Q: What does DFT (PBEsol) give for InGaAlAs3 in P3m1?
A: The volume is 24.6 Å³ per atom.

Q: What does DFT (PBE) give for a neutral Te antisite on the Nb site in NbWTe₄ in P6̄m2 (supercell of 24 atoms)?
A: The density of states within about 0.4 eV of the Fermi level is 0.403 states/eV per atom.